hexagonal Y3Mg3PtCuAg (P-6, #174) / r2SCAN / Ag 4d electron count per atom (filled states): 9.8 / EF-referenced center of mass of the occupied Ag 4d partial DOS: -5.34 eV
monoclinic Hf2Ti3C4 (C2/m, #12) / r2SCAN / resistivity × MFP, worst axis: 38.7 ×10⁻¹⁶ Ω m²
orthorhombic Cr2Rh3Pt3 (Pmmm, #47) / r2SCAN / resistivity × MFP, worst axis: 9.43 ×10⁻¹⁶ Ω m²
CrCl2 (P21/c) / r2SCAN+U shifted to the HSE06 gap / 589 nm refractive index for polarization 13° off the c-axis: 1.82 / real part of the refractive index for E ∥ b at 589 nm: 1.84 / refractive index for 589 nm light polarised at an angle of 14° to the a-axis: 1.92
trigonal Ag5MgSbO6 (P-31c, #163) / r2SCAN / nearest-neighbour Sb–O distance: 2.01 Å / nearest-neighbour Ag–O distance: 2.12 Å / nearest-neighbour Mg–O distance: 2.12 Å
monoclinic Na5NpS5 (C2/m, #12) / r2SCAN / effective mass of holes in the b direction: 2.6 m0 / effective mass of holes in the c direction: 4.3 m0 / effective hole mass mh along the reciprocal axis a*: 32 m0
NiAuSn (Pnma) / r2SCAN / reflectivity for light of wavelength 450 nm: 54 % / reflectivity for light of wavelength 550 nm: 51 % / reflectivity for light of wavelength 633 nm: 56 % / reflectivity for light of wavelength 650 nm: 57 %
hexagonal Ta3GaB2 (P6_3/mmc, #194) / r2SCAN / nearest-neighbour Ta–B distance: 2.21 Å / nearest-neighbour Ta–Ga distance: 2.80 Å
monoclinic lithium rubidium sulfate (P2_1/c, #14) / r2SCAN shifted to the HSE06 gap / energy at which direct absorption first reaches 1 per micrometre: 8.42 eV / calculated absorption onset energy minus bandgap: 1.20 eV / energy at which direct absorption first reaches 10 per micrometre: 9.22 eV / linear absorption coefficient (direct transitions, 589 nm): 0.00 per μm / theoretical maximum power conversion efficiency of a 0.5 μm thick solar cell from direct absorption: 0.0 %
NaPbCu2Cl6 (P1) / r2SCAN+rVV10 / net magnetic moment μ: 0.10 Bohr magnetons per atom
tetragonal ScZrAsP (P4/mmm, #123) / r2SCAN / unscreened Drude plasma frequency ħω_p: 5.19 eV / lowest bulk plasmon energy: 18.14 eV / percentage of solar radiation absorbed by an opaque slab: 53 % / T_vis of a 10 nm film: 40 % / hyperbolic bandwidth: 0.00 eV / average imaginary part of the interband relative permittivity (800–2500 nm): 7.3
hexagonal Ba6EuCl2F12 (P-6, #174) / r2SCAN shifted to the HSE06 gap / energy at which direct absorption first reaches 1 per micrometre: 4.47 eV / calculated absorption onset energy minus bandgap: 1.16 eV / energy at which direct absorption first reaches 10 per micrometre: 9.71 eV / linear absorption coefficient (direct transitions, 589 nm): 0.00 per μm / theoretical maximum power conversion efficiency of a 0.5 μm thick solar cell from direct absorption: 0.3 %
cubic barium iron niobate (Fm-3m, #225) / HSE06 / largest unsigned sphere-projected magnetic moment among iron sites: 4.08 μ_B
Y6Bi2AsTe3 (C2/m) / r2SCAN+rVV10 / resistivity × MFP, worst axis: 47.3 ×10⁻¹⁶ Ω m²
MoCoB3 (Cmcm) / r2SCAN / ε2^inter(0.5 eV): 58 / ε2^inter(0.75 eV): 44 / ε2^inter(1 eV): 47 / ε2^inter(1.25 eV): 49 / ε2^inter(1.5 eV): 40 / ε2^inter(2 eV): 27
monoclinic BiNF3 (C2/c, #15) / r2SCAN / average atomic basin volume of bismuth from Bader analysis: 19.0 Å³ / average atomic basin volume of nitrogen from Bader analysis: 17.9 Å³ / average atomic basin volume of fluorine from Bader analysis: 15.3 Å³